According to HSE06 hybrid DFT, a film, in (112̄0) orientation, of Rb1 S2 Sc1 (film thickness ~10 Å) has a calculated smallest direct gap of 2.740 eV. At the r2SCAN meta-GGA level, the (1 1 0) surface plane of Cr1 Rh1 Ti2 (P4/mmm) (6.4 Å thick film) shows a net magnetic moment of 0.55 μB per atom. At the DFT (PBEsol) level, the (0 0 1) surface plane of Co1 Ru5 Sc6 (Immm) (13.4 Å thick film) shows a work function of 4.20 eV. According to r2SCAN meta-GGA, Au substituting for Cu in Ir4Cu (I4/m) (1 in 8) has a lattice constant a of 6.027 Å, a lattice constant c of 3.823 Å, a mean distance from the doped site to its 12 nearest neighbours of 2.743 Å and a change in volume per atom of 0.960 %. According to DFT-LDA, the (101̄1) surface plane of In2 N1 Ti2 (R3̄m) (8.1 Å thick film) has a work function of 3.26 eV. At the MACE-MPA-0 (machine-learned potential) level, CdSnTe2 (P4/mmm) shows a shear modulus (Hill average) of 19.51 GPa, a Young's modulus (Hill average) of 50.16 GPa, an energy of mixing from SnTe and CdTe in the Fm-3m structure of -0.564 meV/atom, a Poisson's ratio (Hill average) of 0.286, a longitudinal speed of sound in a polycrystal of 3.146 km/s and a transverse speed of sound in a polycrystal of 1.723 km/s. At the r2SCAN+rVV10 level, S replacing O (site 1 of 3) in Mn1 O3 Sc1 (P2₁/c) (on 1 of 24 sublattice sites) (remark: not the ground state) shows a net spin moment of the cell of 32 μB and a largest spin moment on one atom of 3.451 μB. At the HSE06 hybrid DFT level, the (010) surface of MgCuInTe3 (Cm) (4.4 Å film) shows a calculated band gap of 2.32 eV. According to HSE06 hybrid DFT, a neutral vacant Nb site in Al2 Nb1 Ru3 (P4/mmm) (vs. pure elements, 24 atoms/cell) (remark: doubtful: it includes the strain energy of another functional's geometry) has a formation energy of 5.46 eV. According to DFT (PBEsol), a neutral vacant Sr site (next to 6 Pt) in Ga1 Pt3 Sr4 (Pmm2) (vs. pure elements, 32 atoms/cell) has a formation energy of 3.26 eV. At the r2SCAN meta-GGA level, the (1 1 0) surface plane of cadmium telluride (Pbca) (9.0 Å thick film) shows an electron affinity of 4.13 eV. Experiment gives CdTe (zinc blende, F-43m) an electron affinity of 4.28 eV (300 K). At the MACE-MPA-0 (machine-learned potential) level, CoPt3Ni4 (C2) shows a volume of 12.9 Å³ per atom. According to r2SCAN+D3(BJ)-ATM, Sb substituting for P (4-fold site) in Sr2Cu4GeP3 (P-4m2) (1 in 12) has a substitution energy of 0.39 eV. According to DFT (PBEsol), Ag4Cd2SnGeS8 (Pm) has a formation energy of -0.35 eV per atom. According to HISS, Co1 Si1 Ta4 (P4/mcc) has a calculated band gap of 0.00 eV. At the BLYP level, the (0001) surface plane of 9R lithium (R3̄m) (5.0 Å thick film) shows a work function of 3.00 eV. Measurements on Li (phase not stated) find a work function of 2.9 eV (relatively uncertain value, field emission).